DFT results

tetragonal La2ReO5 (I4/m, no. 87) by r²SCAN -> single-crystal elastic constant C16 -21.2 GPa
monoclinic LiMoO2(PO4) (P2_1/c, no. 14) by r²SCAN -> linear pressure coefficient of Eg 40.3 meV/GPa, theoretical ∂Eg/∂(ln V) -2.12 eV, theoretical direct-gap volume deformation potential aV -2.56 eV, B 52.6 GPa
monoclinic C8H9F8N4NiP (C2/c, no. 15) by HSE06 -> theoretical band gap 3.92 eV
SrPa4O10 (I4/mmm) by r²SCAN -> free-carrier plasma frequency 1.08 eV, rms band velocity at the Fermi level 1.40 ×10⁵ m/s, resistivity–mean free path product (ρλ) 63.8 ×10⁻¹⁶ Ω m², minimum plasma energy ħω_p 0.49 eV, ωp,max 1.28 eV, resistivity × MFP along the best axis 46.0 ×10⁻¹⁶ Ω m²
monoclinic GaTeI (P2_1/c, no. 14) by r2SCAN+rVV10 -> mean Ga Bader volume 17.1 Å^3, mean Te Bader volume 39.8 Å^3, mean I Bader volume 48.3 Å^3
orthorhombic CsBaVS4 (Pnma, no. 62) by r2SCAN+rVV10 -> ΔEf -1.67 eV atom⁻¹
orthorhombic YGe (Cmcm, no. 63) by r²SCAN -> first-neighbor distance r(Ge–Ge) 2.62 Å, NN Y–Ge separation 2.98 Å
tetragonal ErTi2Ga4 (I4/mmm, no. 139) by r²SCAN -> Ga 4p PDOS per atom integrated over occupied states 2.3, occupied Ga 4p band center relative to the Fermi level -3.09 eV
LaSc(PO4)2 (P-3m1) by r²SCAN -> shear modulus of elasticity 53.1 GPa, Young modulus 139 GPa, Poisson's coefficient ν 0.31, ρ 3.87 g/cm³, B 119 GPa, universal elastic anisotropy index 1.4
monoclinic Cu2(PO4)(OH) (P2_1/c, no. 14) by r2SCAN+U -> largest local spin moment inside an integration sphere 0.75 Bohr magnetons, min E(other magnetic orders) − min E(altermagnetic orders) -0.9 meV per magnetic atom
Cs2PdCl4 (P4/mmm) by r2SCAN with spin–orbit coupling -> spin splitting ΔEVB 0.00 meV, spin-splitting parameter α of the valence band 0.00 eV Å, spin splitting of the conduction band 0.00 meV, SOC-induced spin-splitting parameter α (conduction band) 0.00 eV Å
Ca2CeZrP4 (P2/m) by r²SCAN -> cell volume per atom 23.0 Å³ per atom